| compound | space group | system | theory | remark | result |
|---|---|---|---|---|---|
| 4H-SiC | P63mc | B on C's site next to B on C's site, 4H polytype, charge +1, spin 1/2, on the quasi-cubic site of C and the quasi-cubic site of C, about C1 symmetry, nucleus: Si with 3 C at 1.88 to 1.89 Å and 1 B at 1.97 Å, 1.97 Å from the atom with the most spin | DD-PBE0 on HSE06 geometries | probably depends on the cell's size | net unpaired spin inside the atomic Voronoi polyhedron 0.024 electrons |
| diamond cubic Si | Fd3̄m, No. 227 | vanadium interstitial, charge +1, spin 2, about D2d symmetry, nucleus: Si with 4 Si at 2.33 to 2.35 Å, 4.81 Å from the atom with the most spin, mean of 4 alike | DD-PBE0 on HSE06 geometries | the ground state is unsure | net unpaired spin inside the atomic Voronoi polyhedron 0.019 electrons |
| monoclinic HfO₂ | P2₁/c, No. 14 | Cᵢ center, charge +1, spin 1/2, about C1 symmetry, nucleus: Hf with 7 O at 2.03 to 2.22 Å, 3.0 Å from the atom with the most spin | DFT-HSE06 | - | net unpaired spin inside the atomic Voronoi polyhedron 0.013 electrons; net s-electron spin within the atom's projector augmented-wave sphere 0.001 electrons; integrated p spin density inside the atomic PAW sphere 0.001 electrons; d-orbital spin population in the atom's PAW sphere 0.012 electrons |
| beta-Si₃N₄ | P6₃/m, No. 176 | nearest-neighbor Va_Si–Oᵢ pair, charge -3, spin 1/2, about Cs symmetry, nucleus: Si with 4 N at 1.72 to 1.75 Å, 2.47 Å from the atom with the most spin, mean of 2 alike | r2SCAN on HSE06 geometries | - | net unpaired spin inside the atomic Voronoi polyhedron 0.014 electrons |
| α-quartz SiO2 | P3221 | Al on Si's site next to F on O's site, charge +1, spin 1/2, about C1 symmetry, nucleus: Si with 4 O at 1.60 to 1.63 Å, 3.65 Å from the atom with the most spin | PBEsol on HSE06 geometries | HSE06, which gave the structure, may spread the hole too far | net unpaired spin inside the atomic Voronoi polyhedron -0.003 electrons |